Al2InScCu4Se8 (Amm2) by DFT-PBEsol => formation energy -0.63 eV/atom
Ti-Rh compound TiRh3 (P63/mmc) by SevenNet-0 (machine-learned potential) => formation energy -0.64 eV/atom